hybrid DFT (HSE06) gives Be4ZnTe5 (I-4m2) a calculated Eg (direct) of 2.60 eV, a calculated Eg^SOC of 2.30 eV, a density ρ of 5.20 g/cm³ and an energy above the convex hull of competing phases of 16 meV/atom.

hybrid DFT (HSE06) predicts that CaPdO3 (Cmcm) has a calculated band gap of 2.5 eV.

a fit to the RPA's screening (on r²SCAN's bands) predicts that cubic yttrium oxyfluoride (F-43m) has a screening parameter μ of 1.46 Å⁻¹.

DFT (r2SCAN) predicts that ZnCu2SiSe2S2 (C2) has a net spin moment of 0.0 μB per atom.

DFT (r2SCAN) gives Be2AuAlO4 (P-3m1) an elastic shear modulus of 107 GPa and a modulus of elasticity in tension of 274 GPa.

r²SCAN+rVV10 gives HfMg2N2 (P-3m1) a density ρ of 6.35 g/cm³, an energy above the convex hull of competing phases of 115 meV/atom, an atomization energy per atom of 5.26 eV/atom and an electronic DOS g(EF) of 0.18 per eV per atom.

DFT (r2SCAN) predicts that AlZn2CuPd2 (Pmc21) has a resistivity–mean free path product of 9.6 10⁻¹⁶ Ω m², a ρλ along the best axis of 9.0 10⁻¹⁶ Ω m², a worst-axis ρλ product of 10.1 10⁻¹⁶ Ω m² and a spin polarization of the current (negative for minority spin) of 0.00 %.

DFT (r2SCAN) gives the (1 1 1) facet of AuMg2 (P4/nmm) a surface energy per unit area of 0.7 J m⁻².

DFT (r2SCAN) predicts that MnReB2 (Pmc21) has a net spin moment of 0.0 μB per atom.

PBEsol, from the optical spectrum predicts that Nb2Ta4Ba5CsO18 (Pmmm) (wavelength: 633, thickness: 10) has a Drude plasma frequency of 4.12 eV.

r²SCAN+rVV10 predicts that rutile niobium dioxide (P42/mnm) has a net spin moment of 0.0 μB per atom.

hybrid DFT (HSE06) gives alpha-NaFeO2-type BiKSe2 an assured hole DOS mass mdh calculated with the HSE06 hybrid functional of 10.31 m0, a HSE06 conduction-band effective mass in the light-mass direction of 0.17 m0, an effective mass m* of electrons along the axis of largest mass from the HSE06 hybrid functional of 1.52 m0, a minimum same-k energy spacing from the lowest conduction band to the next near the conduction band minimum in HSE06 of 1.71 eV, a minimum direct CB1–CB2 splitting near the CBM (HSE06, up to 5 eV) of 1.71 eV and an average effective mass of the heavier carrier (HSE06) of 1.44 m0.

DD-RSH-CAM with spin-orbit coupling gives CdGeTe2 (P3m1) a calculated band gap of 1.3 eV.

DFT-PBEsol predicts that Ga2Ru2Mo2Nb3 (I4/mmm) has a net spin moment of 0.0 μB per atom.

DFT (r2SCAN) gives LiGeB3 (Pa-3) an atomic volume of 11 Å^3/atom.

hybrid DFT (HSE06) predicts that Ta2Au3Cu3Se8 (R3m) has a calculated Eg (direct) of 1.80 eV, a density ρ of 7.04 g/cm³ and an energy above the convex hull of competing phases of 8 meV/atom.

DFT (r2SCAN) predicts that the (1 0 0) facet of PdBaF5 (C2/c) has a surface energy per unit area of 0.2 J m⁻².

r²SCAN+rVV10 predicts that Se5S (C2) has an atomic volume of 26 Å^3/atom.

hybrid DFT (HSE06) predicts that beta-cadmium tellurite (Pnma) has a calculated Eg (direct) of 3.93 eV.

r²SCAN+rVV10 predicts that AlNaKCsH2F4 (I-4m2) has a bulk modulus B of 43 GPa.

hybrid DFT (HSE06) gives MnZnS2 (I-42d) a calculated band gap of 3.6 eV.

r²SCAN+rVV10 predicts that the (101) surface of CuBe2BS4 (Pnma) has a surface energy per unit area of 0.6 J m⁻².

DFT (r2SCAN) gives Be2CrTe3 (P2/m) a calculated band gap of 1.5 eV.

DFT (r2SCAN) predicts that Be2Zr (P63/mmc) has an atomic volume of 14 Å^3/atom.